{"compound": "Ba2SrTi3O9", "space_group": "P-3m1", "method": "DFT (PBE)", "bulk modulus B [GPa]": 165}
{"compound": "TaNbC", "space_group": "P3m1", "method": "r2SCAN meta-GGA", "remark": "without LO-TO splitting", "highest phonon wavenumber at q = 0 (without LO–TO splitting) [1/cm]": 635}